Computed values

r2SCANh run on Sr2MnZrO6 in Fm-3m finished: largest atom-resolved magnetic moment = 2.52 μ_B, net magnetization = 0.00 T, magnetic energy difference ΔE = E_other − EFM (lowest-energy other order) = -15 meV per magnetic atom
r2SCAN meta-GGA run on monoclinic Zr2MoO6 in C2/m, no. 12 finished: largest atom-resolved magnetic moment = 1.08 μ_B, net magnetization = 0.00 T, magnetic energy difference ΔE = E_other − EFM (lowest-energy other order) = -2 meV per magnetic atom
r2SCAN meta-GGA run on orthorhombic Ti2NiB2 in Cmmm, no. 65 (remark: the magnetic order is undecided) finished: largest atom-resolved magnetic moment = 0.25 μ_B, net magnetization = 0.00 T, magnitude of the spin polarisation P at the Fermi energy = 0.00 %, magnetic energy difference ΔE = E_other − EFM (lowest-energy other order) = -3 meV per magnetic atom
r2SCAN meta-GGA run on tetragonal La3Si2 in P4/mbm, no. 127 (remark: the magnetic order is undecided) finished: largest atom-resolved magnetic moment = 0.12 μ_B, net magnetization = 0.06 T, magnitude of the spin polarisation P at the Fermi energy = 33 %, magnetic energy difference ΔE = E_other − EFM (lowest-energy other order) = 4 meV per magnetic atom
r2SCAN meta-GGA run on hexagonal Co2Ge finished: largest atom-resolved magnetic moment = 1.57 μ_B, net magnetization = 0.00 T, magnitude of the spin polarisation P at the Fermi energy = 0.00 %, magnetic energy difference ΔE = E_other − EFM (lowest-energy other order) = -40 meV per magnetic atom
r2SCAN meta-GGA run on orthorhombic V2GaSn2 in Cmce, no. 64 finished: largest atom-resolved magnetic moment = 1.40 μ_B, net magnetization = 0.00 T, magnitude of the spin polarisation P at the Fermi energy = 0.00 %, magnetic energy difference ΔE = E_other − EFM (lowest-energy other order) = -40 meV per magnetic atom
r2SCAN meta-GGA run on Mn3O4 in I41/amd finished: largest atom-resolved magnetic moment = 3.91 μ_B, net magnetization = 0.00 T, magnetic energy difference ΔE = E_other − EFM (lowest-energy other order) = -84 meV per magnetic atom; vs expt.: ordered moment = 3.25 μB (hausmannite, for Mn, 4.7 K, octahedral B' site), saturation magnetisation = 0.274 T (body-centred tetragonal, 0 K)
r2SCAN meta-GGA run on triclinic Ni6Pt5 in P1, no. 1 finished: largest atom-resolved magnetic moment = 0.99 μ_B, net magnetization = 0.57 T, magnitude of the spin polarisation P at the Fermi energy = 57 %, magnetic energy difference ΔE = E_other − EFM (lowest-energy other order) = 50 meV per magnetic atom
r2SCAN meta-GGA run on Mn7AuN2 in P4/mmm finished: largest atom-resolved magnetic moment = 4.23 μ_B, net magnetization = 1.54 T, magnitude of the spin polarisation P at the Fermi energy = 19 %, magnetic energy difference ΔE = E_other − EFM (lowest-energy other order) = -129 meV per magnetic atom
r2SCAN+rVV10 run on tetragonal Co8Ni in I4/mmm, no. 139 finished: largest atom-resolved magnetic moment = 1.97 μ_B, net magnetization = 1.88 T, magnitude of the spin polarisation P at the Fermi energy = 63 %, magnetic energy difference ΔE = E_other − EFM (lowest-energy other order) = 202 meV per magnetic atom